Computed values

We ran r²SCAN on a Ga atom (neighbours O at 1.82, 1.83, 1.84 and 1.93 Å; nearest metal Ga at 3.05 Å; 2.35 Å from the defect) at an O vacancy (charge +2; the missing O was bonded to 2 Ga and 1 Zn; nearest metals Ga at 1.6 Å, Ga at 2.4 Å, Zn at 2.8 Å, Ga at 3.4 Å and Ga at 3.6 Å) in amorphous Ga-Zn oxide (Ga:Zn = 5:1) (remark: such values missed their lab check; a learned potential made the glass) and found that its quadrupole coupling C_Q of ⁷¹Ga is 22.6 MHz and its field-gradient asymmetry η is 0.43.
When a Ga atom (bonded to 4 O; 2.73 Å from the defect) at interstitial H (charge -1; as H on metal; nearest metals Ga at 1.6 Å, Ga at 2.3 Å, Ga at 2.5 Å, Ga at 2.7 Å and Ga at 3.0 Å) in amorphous In-Ga-Zn oxide (In:Ga:Zn = 2:3:1) is calculated with LAK on r²SCAN geometries (remark: such values missed their lab check; a learned potential made the glass; usually not the lowest form at this charge; the sign means little, as η is near 1), the quadrupole coupling C_Q of ⁷¹Ga is 20.8 MHz.